Calculated properties

crystal; system; theory; remark; result
baddeleyite-type HfO2; carbon interstitial defect (C_i), net spin 0 μB at charge +2 and 1 μB at charge +1; HSE06; "the host also self-traps holes; such values missed their lab check"; emission width at 0 K (hole capture at charge +1) 0.67 eV
β-Si3N4; iridium substituting for silicon (Ir_Si), net spin 0 μB at charge +1 and 1 μB at charge 0; r²SCAN; such values missed their lab check; emission width at 0 K (electron capture at charge +1) 0.51 eV
Si; substitutional magnesium impurity (Mg_Si), net spin 3 μB at charge +1 and 2 μB at charge 0; HSE06; "the spin is unsure; such values missed their lab check"; emission width at 0 K (electron capture at charge +1) 0.14 eV